First-principles data

crystal; space group; system; method; remark; result
LaBiO₄; C2/c; -; SOGGA11; -; hole conductivity effective mass (directional harmonic mean) 2.620 m0
Rb₂ZnGeSe₄; P4/nbm; -; r²SCAN; doubtful; hole conductivity effective mass (directional harmonic mean) 0.755 m0
CH₈N₄O₄S; P1̄; under 1 GPa; r2SCAN+D3(BJ); doubtful; hole conductivity effective mass (directional harmonic mean) 5.444 m0
C₁₂H₁₆CdN₂O₈; C2/m; -; r2SCAN+D3(BJ)-ATM; doubtful; hole conductivity effective mass (directional harmonic mean) 4.332 m0
C₃H₅ClN₂Se; P2₁/c; -; OFR2; doubtful; hole conductivity effective mass (directional harmonic mean) 4.022 m0
C2H8N4O3; P21/c; at 1 GPa; HSE06+D3(BJ); doubtful; hole conductivity effective mass (directional harmonic mean) 5.136 m0
Lu₂Cu₂SrPbS₆; Amm2; -1.5% [100] uniaxial strain; PBEsol; -; "hole conductivity effective mass (directional harmonic mean) 1.130 m0; E(ε) − E(0) 1.608 meV/atom; uniaxial normal stress (compression negative) -1.712 GPa"
NaMgYI₆; P312; with the lattice vectors of NaMgBiI₆; MN15-L; -; hole conductivity effective mass (directional harmonic mean) 0.993 m0